Task: estimate the r²SCAN result for H interstitial in amorphous InGaZnO₄ (charge state -1, H bonded to Ga (1.61 Å) and Zn (1.75 Å), closest O 2.53 Å away from H) (remark: a learned potential made the glass; this method's wavenumbers just missed their lab check).
Answer: ω_max of H (harmonic) 1690 cm^-1 and Bader charge of H -0.40 e